DFT results

Task: estimate the r2SCAN+rVV10 result for a C atom (bonded to H and 2 C; one of 3 alike) of intact adsorbed MgCp2 on fluorinated monoclinic HfO2(-111), with 18.3 F per nm² (coverage 0.76 per nm²) (remark: the surface is metastable, as it has a lower form; partly dissociated, with a bond stretched by over 18%; a bond of the surface opens).
Answer: d(C–H) 1.08 angstrom, d_min(C–C) 1.39 angstrom, upper end of the C–C bond-length range 1.41 angstrom and vertical position with respect to the top non-H surface atom prior to adsorption 2.6 angstrom